DFT results

## ZnPt3Sr2Ge4 (space group P-4m2, no. 115)
MS1 results
density of states within about 0.2 eV of the Fermi level: 0.404 states/eV per atom